| crystal | space group | theory | result |
|---|---|---|---|
| C<sub>9</sub>H<sub>12</sub>N<sub>4</sub>O<sub>4</sub>S | #2 | r2SCAN+rVV10 | electrons per atom (filled shells, C 2p) 2.5; band centre from the valence band top (filled shells, C 2p) -5.67 eV; electrons per atom (filled shells, H 1s) 0.6; band centre from the valence band top (filled shells, H 1s) -6.13 eV; electrons per atom (filled shells, O 2p) 4.4; band centre from the valence band top (filled shells, O 2p) -4.49 eV |
| ZnHgKF<sub>6</sub> | #163 | DFT-r2SCAN | electrons per atom (filled shells, F 2p) 5.7; band centre from the Fermi level (filled shells, F 2p) -2.54 eV |
| ScGa2 | P6/mmm | DFT-r2SCAN | electrons per atom (filled shells, Sc 3d) 2.0; band centre from the Fermi level (filled shells, Sc 3d) -1.96 eV; electrons per atom (filled shells, Ga 4s) 1.0; band centre from the Fermi level (filled shells, Ga 4s) -7.60 eV; electrons per atom (filled shells, Ga 4p) 2.3; band centre from the Fermi level (filled shells, Ga 4p) -3.70 eV |
| TiSiS | #129 | DFT-r2SCAN | electrons per atom (filled shells, Ti 3d) 2.9; band centre from the Fermi level (filled shells, Ti 3d) -2.92 eV; electrons per atom (filled shells, Si 3p) 2.9; electrons per atom (filled shells, S 3p) 4.6; band centre from the Fermi level (filled shells, S 3p) -4.44 eV |
| CaZn3 | Pnma | DFT-r2SCAN | electrons per atom (filled shells, Zn 3d) 10; band centre from the Fermi level (filled shells, Zn 3d) -7.38 eV |
| La2Ni4Al5 | Fmmm | DFT-r2SCAN | electrons per atom (filled shells, Al 3p) 2.3; band centre from the Fermi level (filled shells, Al 3p) -3.14 eV |
| RhFr<sub>3</sub>H<sub>6</sub> | #225 | DFT-r2SCAN | electrons per atom (filled shells, Rh 4d) 8.3; band centre from the valence band top (filled shells, Rh 4d) -0.86 eV; electrons per atom (filled shells, H 1s) 1.3; band centre from the valence band top (filled shells, H 1s) -1.87 eV |
| Ir<sub>2</sub>La<sub>3</sub>Ge<sub>7</sub> | #65 | DFT-r2SCAN | electrons per atom (filled shells, Ge 4s) 1.4; band centre from the Fermi level (filled shells, Ge 4s) -8.55 eV; electrons per atom (filled shells, Ge 4p) 2.6; band centre from the Fermi level (filled shells, Ge 4p) -3.07 eV |
| Ba5Sb3Cl | P63/mcm | r2SCAN+rVV10 | electrons per atom (filled shells, Ba 5p) 6.0; band centre from the valence band top (filled shells, Ba 5p) -14.10 eV; electrons per atom (filled shells, Sb 5s) 1.8; band centre from the valence band top (filled shells, Sb 5s) -8.35 eV; electrons per atom (filled shells, Sb 5p) 4.9; band centre from the valence band top (filled shells, Sb 5p) -1.56 eV |
| Pt2B | Pnma | DFT-r2SCAN | electrons per atom (filled shells, Pt 5d) 8.9; band centre from the Fermi level (filled shells, Pt 5d) -3.86 eV; electrons per atom (filled shells, B 2p) 2.4; band centre from the Fermi level (filled shells, B 2p) -5.40 eV |
| UCs<sub>2</sub>Br<sub>5</sub>F | #8 | r2SCAN+U | electrons per atom (filled shells, Br 4p) 5.4; band centre from the valence band top (filled shells, Br 4p) -1.97 eV; electrons per atom (filled shells, F 2p) 5.4; band centre from the valence band top (filled shells, F 2p) -5.02 eV |
| Au<sub>8</sub>AgCu<sub>2</sub> | #65 | DFT-r2SCAN | electrons per atom (filled shells, Cu 3d) 9.8; band centre from the Fermi level (filled shells, Cu 3d) -2.51 eV; electrons per atom (filled shells, Ag 4d) 9.9; band centre from the Fermi level (filled shells, Ag 4d) -4.53 eV; electrons per atom (filled shells, Au 5d) 9.8; band centre from the Fermi level (filled shells, Au 5d) -4.21 eV |
| C20H28MnNa2O26 | C2/m | r2SCAN+U+rVV10 | electrons per atom (filled shells, Mn 3d) 5.2; band centre from the valence band top (filled shells, Mn 3d) -1.74 eV; electrons per atom (filled shells, H 1s) 0.4; band centre from the valence band top (filled shells, H 1s) -7.87 eV; electrons per atom (filled shells, C 2p) 2.3; band centre from the valence band top (filled shells, C 2p) -6.07 eV |
| CsCu2PtCl8 | R-3 | r2SCAN+U+rVV10 | electrons per atom (filled shells, Cs 5p) 6.0; band centre from the Fermi level (filled shells, Cs 5p) -6.68 eV; electrons per atom (filled shells, Cu 3d) 9.6; band centre from the Fermi level (filled shells, Cu 3d) -2.85 eV; electrons per atom (filled shells, Pt 5d) 8.1; band centre from the Fermi level (filled shells, Pt 5d) -4.46 eV |
| suanite (Mg<sub>2</sub>B<sub>2</sub>O<sub>5</sub>) | - | DFT-r2SCAN | electrons per atom (filled shells, B 2p) 1.1; band centre from the valence band top (filled shells, B 2p) -4.55 eV; electrons per atom (filled shells, O 2p) 5.1; band centre from the valence band top (filled shells, O 2p) -2.73 eV |
| (C4H6O2N2)(C2H2O4)·2H2O | P-1 | r2SCAN+rVV10 | electrons per atom (filled shells, C 2p) 2.2; band centre from the valence band top (filled shells, C 2p) -5.55 eV; electrons per atom (filled shells, H 1s) 0.5; band centre from the valence band top (filled shells, H 1s) -6.12 eV; electrons per atom (filled shells, O 2p) 4.8; band centre from the valence band top (filled shells, O 2p) -3.40 eV |